| Compound | Case | Method | Remark | ¹⁰¹Ru quadrupole coupling constant CQ [MHz] | Asymmetry parameter η |
|---|---|---|---|---|---|
| rutile O2Ti | substitutional Ru on the Ti site (RuTi), charge +3, spin 1/2, about Cs symmetry, nucleus: Ru with 6 O at 1.74 to 2.13 Å, part of the defect and with the most spin | DFT-HSE06 | not checked against measurements | 270 | 0.11 |